Simulation summary

Nb6GaGe (space group Pm-3) by r²SCAN+rVV10 (remark: doubtful: it includes the strain energy of another functional's geometry) → energy of mixing from Nb3Ge and Nb3Ga in the Pm-3n structure -0.196 meV/atom
ZrMoS3Te (space group P3m1), neutral sulfur monovacancy (site 1 of 6), 36-atom simulation cell, with respect to the elemental phases by LDA (remark: doubtful: it includes the strain energy of another functional's geometry) → formation energy 2.69 eV
(11-20)-oriented ordered Cd0.5Zn0.5O surface (space group P3m1), film thickness 10.1 Å by r²SCAN → surface energy 0.80 J/m2
SnZnSe2 (space group R3m), sheet, 1 layer by HSE06@PBE (remark: doubtful) → electron affinity 4.66 eV
ordered Ta0.5Nb0.5C (space group P4/mmm) by GGA-PBEsol → lattice constant a 3.143 Å, lattice constant c 4.446 Å
Fe3N (space group P6322), neutral N vacancy, 24-atom cell, Fe-rich by PET-OMat-S (machine-learned potential) → formation energy 0.49 eV
SnCuO2 (space group P4mm), lithium dopant on a copper site, 1/8 substitution by r²SCAN (remark: doubtful) → density of states within about 0.4 eV of the Fermi level 0.410 states/eV per atom
(11-20)-oriented ordered Cd0.5Zn0.5Te surface (space group R3m), film thickness 8.9 Å by GGA-PBEsol → surface energy 0.26 J/m2
hexagonal-diamond Ge (space group P63/mmc), (0001) surface, 13.2 Å film, hydrogen-capped by r²SCAN → electron affinity 3.94 eV
SnGeO4 (space group P-421m), (100) surface, 4.6 Å film by optB88-vdW → ionization potential 8.28 eV
ordered Hg0.5Zn0.5Te (space group P-4m2) by SevenNet-l3i5 (machine-learned potential) → volume 33.0 Å³/atom
ZrTiN2I2 (space group Pmm2), sheet, 1 layer by MACE-MPA-0+D3(BJ) (machine-learned potential) → cleavage energy 0.30 J/m2
MoNbSe4 (space group P-6m2), bismuth dopant on a molybdenum site, 1/4 substitution by PBE+D3(BJ) → lattice constant a 3.455 Å, lattice constant c 12.40 Å, mean distance from the doped site to its 6 nearest neighbours 2.783 Å, change in volume per atom 4.843 %
half-Heusler MgCuSn, neutral tin monovacancy, 24-atom simulation cell, with respect to the elemental phases by RPBE (remark: doubtful: it includes the strain energy of another functional's geometry) → formation energy 1.97 eV
ordered NiSi0.5Ge0.5 (space group Pmc21) by MACE-MPA-0 (machine-learned potential) → bulk modulus 148 GPa
Ti2C (space group Fd-3m), (001) surface, 8.5 Å film by MACE-MPA-0 (machine-learned potential) → surface energy 2.15 J/m2